According to r2SCAN meta-GGA, ordered HgSe0.625Te0.375 (P3m1, trigonal) has a density of 7.782 g/cm³, a mean distance to the nearest neighbour of 2.717 Å, a lattice constant a of 4.475 Å, a lattice constant c of 29.31 Å and a mean distance from the Hg site to its 4 nearest neighbours of 2.745 Å.
According to DFT (PBEsol), ScNbCr4 (F-43m, cubic) has a lowest optical phonon at the zone centre (negative if imaginary) of 198.8 cm⁻¹.
According to HSE06 hybrid DFT, MoRhAl (I4mm, tetragonal) (remark: without LO-TO splitting) has a highest zone-center phonon frequency of 381 cm⁻¹.
According to PET-MAD-S 1.6 (machine-learned potential), Ti4N3 (R-3m) has a lowest optical phonon at the zone centre (negative if imaginary) of 125.3 cm⁻¹.
According to r2SCAN meta-GGA, MgMn3SeSTe2 (Pm, monoclinic) (remark: not the ground state) has a lowest optical phonon at the zone centre (negative if imaginary) of 37.61 cm⁻¹.
According to DFT (PBEsol), ordered Sn0.25Si0.25Ge0.5 (P-4m2, tetragonal) has a lattice constant a of 4.106 Å, a lattice constant c of 5.844 Å, a density of 4.922 g/cm³ and a mean distance to the nearest neighbour of 2.481 Å.
According to DD-r2SCANH, Al6PAs5 (C222, orthorhombic) has a theoretical band gap of 2.22 eV.
According to PBEsol+D3(BJ), CsAgCl2 (R-3m, rhombohedral) has a theoretical smallest direct gap of 3.946 eV.
At the PBEsol+DMFT level, NiAuIn4 (P4/mmm, tetragonal) shows a theoretical band gap of 0.00 eV.
At the HSE06 hybrid DFT level, Mg3VO4 (P2/c, monoclinic) (-2.4% isotropic strain within the (100) plane) (remark: without LO-TO splitting) shows a highest zone-center phonon frequency of 624 cm⁻¹.
According to DFT (PBEsol), K6B2AsP3 (P1, triclinic) has a mean electron effective mass of 0.67 electron masses.
According to r2SCAN+rVV10, TiNbC2 (R3m) (on the lattice of TiCrC2) has a density of states within about 0.2 eV of the Fermi level of 0.363 states/eV per atom and a mean Fermi velocity of 3.949 10⁵ m/s.